We ran r2SCAN on the 13 O atoms (those within 4 Å of the defect) at an O vacancy (charge 0; the missing O was bonded to 2 In and 1 Ga; nearest metals In at 1.7 Å, Ga at 1.9 Å, In at 2.4 Å, In at 3.4 Å and In at 3.4 Å) in amorphous In-Ga oxide (In:Ga = 2:1) (remark: not checked against measurements; a learned potential made the glass; it may ionize in a larger cell) and found that its average O 1s XPS binding-energy shift (initial-state approximation, referenced to the same atoms without the defect) is 0.05 eV.